Computed values

Crystal  Symmetry  System  Functional  Remark  Result
orthorhombic AlRbO2  Pna2_1  (010)-oriented surface, 8.0 Å film  PBE  -  CBM depth below vacuum 1.79 eV
Sr2HfZrO6  P4/mmm  -  PBEsol  -  relative permittivity εr (electronic contribution, averaged over directions) 4.535
NbSe2  -  P substituting for Se in a sheet, under +0.5% of biaxial strain in its plane, 4.17% P  LDA  -  density of states N(E) averaged over approximately EF ± 0.4 eV 0.595 states/eV per atom
orthorhombic Sc2YN3  Immm  -  HSE03  -  theoretical Eg^dir 1.326 eV
trigonal Pt2HfS6  P-31m  ultrathin sheet, 2 layers  r2SCAN+D3(BJ)  -  average nearest-neighbor distance 2.415 angstrom; thickness excluding van der Waals radii 8.701 angstrom; avg. interlayer spacing 5.928 angstrom
SnSi3CGe3  Pmm2  Ga substituting for Sn, 1 in 4  PET-MAD-S 1.6 (machine-learned potential)  -  energy of substitution -0.78 eV
Fe2GeSi  P-6m2  -  PBEsol  -  lattice constant a 4.868 angstrom; c-axis length 7.689 angstrom; ρ_calc 6.706 g/cc; average nearest-neighbor distance 2.377 angstrom; mean separation ⟨d⟩ between germanium and its 6 closest neighbors 2.425 angstrom
rhombohedral LiNaN2O6  R-3  -  rSCAN  doubtful: it includes the strain energy of another functional's geometry  mixing energy relative to NaNO3 and LiNO3 in the R-3c structure 0.714 meV per atom